DFT results

HSE06 ΔSCF gives the mean line of the regular O atoms inside the amorphous HfO2 in a stack of HfO$_2$ on In$_2$O$_3$ (both amorphous) (remark: one small model of the interface; includes this model's interface dipole) a core-level O 1s binding energy (from the valence band maximum of amorphous In2O3, calibrated to one measured line) of 527.63 eV.

RPBE ΔSCF on r²SCAN+rVV10 geometries predicts that an O atom (bonded to C and Si) of intact adsorbed Si(OEt)4 on clean NiAl(110) (surface coverage 1.08 nm⁻²) (remark: its lab check passed, but had no case like this; partly dissociated, with a bond stretched by over 18%; the hole is probably overscreened in this small cell) has a core-level O 1s binding energy (from the Fermi level, calibrated to one measured line) of 532.12 eV.

r²SCAN ΔSCF on HSE06 geometries gives the mean line of the regular O atoms inside the amorphous HfO2 in a stack of HfO$_2$ on SiO$_2$ (both amorphous) (remark: one small model of the interface) a core-level O 1s binding energy (from the valence band maximum of amorphous HfO2, calibrated to one measured line) of 528.27 eV.

PBEsol ΔSCF on r²SCAN+rVV10 geometries gives a surface O atom (bonded to H and Al, and to Si of the adsorbate; 0.2 Å below the adsorbate-free surface's top heavy atom) beside intact adsorbed SiF4 on amorphous Al2O3 with 7.2 OH per nm² (coverage 0.90 per nm²) (remark: its lab check passed, but had no case like this; one small patch, and a learned potential made the glass; the surface is metastable, as it has a lower form; a bond of the surface opens) a core-level O 1s binding energy (from the vacuum level of the adsorbate-free surface, calibrated to one measured line) of 539.32 eV and a core-level O 1s binding-energy shift (relative to the substrate's own line) of 3.27 eV.

r²SCAN ΔSCF on HSE06 geometries gives the mean line of the regular O atoms inside the amorphous SiO2 on the channel's lower face in a stack of Hf$_{0.5}$Zr$_{0.5}$O$_2$/SiO$_2$ bilayer on (001) silicon (remark: one small model of the interface; includes this model's interface dipole) a core-level O 1s binding energy (from the valence band maximum of Si, calibrated to one measured line) of 532.28 eV.

r²SCAN ΔSCF on r²SCAN+rVV10 geometries predicts that a surface O atom (bonded to 2 H and Zn; donating an H bond to Cl, donating an H bond to O; 0.7 Å above the adsorbate-free surface's top heavy atom) beside reacted SiCl4 (split into Cl3Si (on O) and Cl (on Zn)) on hydroxylated wurtzite ZnO(0001) with a bridging OH density of 5.6 × 10¹⁴ cm⁻² (surface coverage 0.92 nm⁻²) (remark: its lab check passed, but had no case like this; the slab has an unscreened polarization field; the slab's own field lowers the top's lines by roughly 0.2 eV against the substrate's; other products may be lower) has a core-level O 1s binding energy (from the vacuum level of the adsorbate-free surface, calibrated to one measured line) of 536.36 eV, a core-level O 1s binding-energy shift (relative to the substrate's own line) of 3.09 eV and an initial-state part of the O 1s shift (relative to the substrate's own line) of 1.25 eV.

r²SCAN ΔSCF on r²SCAN+rVV10 geometries gives a surface O atom (bonded to H and Si, and to Al of the adsorbate; donating an H bond to O; 0.1 Å below the adsorbate-free surface's top heavy atom) beside the adsorbed product of the step O-H* + AlEt3 → O-AlEt2* + C2H6 on α-cristobalite SiO2(101) with 4.9 single silanols per nm² (coverage 0.61 per nm²) (remark: its lab check passed, but had no case like this; the product may have lower forms) a core-level O 1s binding energy (from the vacuum level of the adsorbate-free surface, calibrated to one measured line) of 539.63 eV, a core-level O 1s binding-energy shift (relative to the substrate's own line) of 1.66 eV, an initial-state part of the O 1s shift (relative to the substrate's own line) of 1.44 eV and a final-state (screening) part of the O 1s shift (relative to the substrate's own line) of 0.22 eV.

PBEsol ΔSCF on r²SCAN geometries predicts that the mean line of the regular O atoms 3 to 5.5 Å from the metal in the monoclinic HfO2(010) in a stack of monoclinic HfO2(010) between W(110) electrodes (remark: one small model of the interface; the oxide's binding energies are probably too high) has a core-level O 1s binding energy (from the Fermi level, calibrated to one measured line) of 531.07 eV.